With r²SCAN, we obtain for BaSrNi4 in Immm (remark: doubtful: the average over energy may be far from the value at the Fermi level itself, and can even change the other way) a DOS near E_F (about ±0.2 eV) of 1.207 states/eV per atom. Calculations on rhombohedral CdAlAsSe in R3m, #160 (biaxial ε_∥ = -1%, (0001) plane) with PET-OMat-S (machine-learned potential) yield a strain energy of 1.801 meV/atom and an average of the two in-plane principal stresses (tension taken as positive) of -1.097 GPa. With HSE06+D3(BJ), we obtain for monoclinic ZrTiSe4Br4 in C2, #5 a CBM effective mass of 0.89 m0. Calculations on LaGaTe2 in Pmc21 with r²SCAN yield a CBM effective mass of 0.67 m0. Calculations on half-Heusler ScPdSb with r²SCAN yield a formation enthalpy of -1.15 eV atom⁻¹. With LDA, we obtain for Ga2S2Se in Cc (-3% biaxial strain in the (001) plane) a volume per atom of 20.8 Å³ per atom. With r²SCAN, we obtain for cubic Hf3ZrCN3 in Pm-3m, #221 (biaxial ε_∥ = -0.8%, (110) plane) a DOS near E_F (about ±0.2 eV) of 0.266 states/eV per atom, a strain energy of 2.776 meV/atom and an average of the two in-plane principal stresses (tension taken as positive) of -4.698 GPa. With LDA, we obtain for rhombohedral NbS2 in R-3m, #166 (biaxial ε_∥ = -1%, (0001) plane) a DOS near E_F (about ±0.2 eV) of 0.593 states/eV per atom and a mean magnitude of the group velocity on the Fermi surface of 4.405 10⁵ m/s.